Computed values

[GW (G0W0@PBE)] YInN2 [R-3m]: calculated lowest direct band-gap energy E_dir = 2.307 eV
[HSE06@PBE] AgO4I [I-42m], (001) biaxial strain, ε = +2.4%: calculated lowest direct band-gap energy E_dir = 2.450 eV
[PBE0] MgCdZn2Te4 [Pm]: calculated lowest direct band-gap energy E_dir = 2.473 eV
[LDA] Hf2ZrO6 [Immm]: calculated lowest direct band-gap energy E_dir = 3.427 eV